Computed values

Within PBE, MoNbCN (Pm, No. 6) is found to have an average volume per atom of 10.8 Å^3/atom.